With DFT (LDA), we obtain for GeTe$_2$ [P2$_1$/c] (under an applied pressure of 6 GPa) an electronic DOS in a window of about ±0.4 eV centered on the Fermi energy of 0.303 states/eV per atom.
Calculations on Hf$_2$ZrTa$_3$Mn$_6$ [Cmmm] with PBEsol+SOC yield an electronic DOS in a window of about ±0.4 eV centered on the Fermi energy of 0.893 states/eV per atom, a maximum local spin moment of 0.323 μ_B and a maximum absolute local orbital moment of 0.010 μ_B.